Within DFT (r2SCAN), Sr3U2PuN6 (C2/m, monoclinic) is found to have a shortest U–N distance of 2.21 angstrom, a shortest Pu–N distance of 2.48 angstrom and a shortest Sr–N distance of 2.66 angstrom.
NiAs2O6 (P-31m, trigonal) was studied in r2SCAN+U, where its shortest As–O distance equals 1.83 angstrom and its shortest Ni–O distance equals 2.11 angstrom.
Tl4Y3BiSe8 (R-3m, rhombohedral) was studied in r2SCAN+rVV10, where its shortest Y–Se distance equals 2.87 angstrom, its shortest Bi–Se distance equals 2.93 angstrom and its shortest Tl–Se distance equals 3.24 angstrom.
Within r2SCAN+U+rVV10, CsMgMnCl6 (C2, monoclinic) is found to have a shortest Mn–Cl distance of 2.31 angstrom, a shortest Mg–Cl distance of 2.41 angstrom and a shortest Cs–Cl distance of 3.41 angstrom.
Within DFT (r2SCAN), Na8HfP4 (Fd-3m) is found to have a shortest Hf–P distance of 2.50 angstrom, a shortest Na–Hf distance of 2.94 angstrom and a shortest Na–P distance of 2.94 angstrom.
RbBa2TaO5 (Immm) was studied in DFT (r2SCAN), where its shortest Ta–O distance equals 2.00 angstrom, its shortest Ba–O distance equals 2.65 angstrom and its shortest Rb–O distance equals 3.15 angstrom.
Within DFT (r2SCAN), MgGa4Al (C2/m) is found to have a first-neighbor distance r(Ga–Ga) of 2.62 angstrom, a shortest Ga–Al distance of 2.76 angstrom and a shortest Mg–Ga distance of 2.93 angstrom.
Within DFT (r2SCAN), AuZr4N3 (P63/mmc, hexagonal) is found to have a shortest Zr–N distance of 2.27 angstrom and a shortest Au–Zr distance of 2.95 angstrom.